Simulation summary

Q: What does RPBE give for Zr2N in P42/mnm, tetragonal (remark: −2.30 eV on another face)?
A: The OH adsorption energy using the revised PBE functional of Hammer, Hansen and Nørskov is -2.588 eV.

Task: estimate the RPBE result for a (110) slab of B2 ZrCo.
Answer: OH adsorption energy using the revised PBE functional of Hammer, Hansen and Nørskov -1.62 eV

Q: What does RPBE give for the (12-2) surface of YPd7Au4 in P-1?
A: The OH adsorption energy using the revised PBE functional of Hammer, Hansen and Nørskov is -0.42 eV.

Q: What does RPBE give for a (0001) slab of TbBr in R-3m, rhombohedral?
A: The OH adsorption energy using the revised PBE functional of Hammer, Hansen and Nørskov is -1.22 eV, the OOH adsorption energy using the revised PBE functional of Hammer, Hansen and Nørskov is 4.29 eV and the OH adsorption energy minus OOH adsorption energy using the RPBE functional is -5.508 eV.